Calculated properties

| formula | system | functional | remark | Bader charge q of the copper atom [e] | Σq_Bader over the ligands [e] | outward displacement of the Cu atom [angstrom] | shortest Cu–surface bond length [angstrom] | number of bonds still linking the Cu atom to the surface |
|---|---|---|---|---|---|---|---|---|
| CuBr(110) slab | top Cu atom (originally bonded to 3 Br) carrying 1 hfac (the surface has 1 Br fewer), 1.78 nm² cell | r²SCAN+rVV10 | a state may be metastable; the whole slab distorted, so it may not be the real surface | 0.68 | -0.93 | 0.04 | 2.39 | 2 |
| clean CuO(111) | top Cu atom (originally bonded to 3 O) carrying 2 Cl and 1 PMe3 (the surface has 2 H on its O atoms), 1.39 nm² cell | r²SCAN+rVV10 | a state may be metastable; r2SCAN+rVV10 distorts this crystal's cell | 0.70 | -0.82 | 1.69 | 2.00 | 1 |